First-principles data

Zr3Co39Ga38 (P4/m); r2SCAN meta-GGA (remark: the magnetic order is undecided); net spin moment 0.08 Bohr magnetons per atom
SrNi₂In₃ (P6/mmm); r2SCAN meta-GGA; net spin moment 0.00 Bohr magnetons per atom
CsNaWOF₆ (Cmc2₁); HSE06 hybrid DFT; theoretical Eg (direct) 6.94 eV; theoretical Eg^SOC 6.85 eV
Mg₃Pt₄Au₂Ga₂Bi (I4/mmm); r2SCAN meta-GGA; atomic volume 17.1 Å³ per atom
Cr₆C₅N (P-62m); r2SCAN meta-GGA; bulk modulus B0 368 GPa
Nd₃InSe₆ (P2₁2₁2); r2SCAN meta-GGA; ρ_calc 6.43 g/cm3; E_compound − E_competing phases -8 meV atom⁻¹
Lu₂Ni₂Br (P6₃/mmc); r2SCAN meta-GGA; atomic volume 20.9 Å³ per atom
ordered Sn₀.₅Ge₀.₅Te (Pmn2₁); optB86b-vdW; net spin moment 0.00 Bohr magnetons per atom
Lu₄Al₂C₅ (P2/m); r2SCAN meta-GGA; net spin moment 0.00 Bohr magnetons per atom
KB₂₁H₁₈ (P6₃/m); r2SCAN meta-GGA; enthalpy of formation -0.20 eV/atom
NiPdGe (P6₃/mmc); DFT (PBEsol); enthalpy of formation -0.39 eV/atom
Hf₂Be₁₇ (R-3m), elements: metals; r2SCAN meta-GGA; minimum anti-site pair energy 3.90 eV